Computed values

CrFeAl$_{4}$ (P4/mmm)
functional: r²SCAN
n(Cr 3d) per atom summed over filled states: 5.4
normalized first moment of the occupied Cr 3d projected density of states about E$_{F}$: -1.85 eV
n(Fe 3d) per atom summed over filled states: 7.1
normalized first moment of the occupied Fe 3d projected density of states about E$_{F}$: -1.72 eV
n(Al 3p) per atom summed over filled states: 2.2
normalized first moment of the occupied Al 3p projected density of states about E$_{F}$: -4.07 eV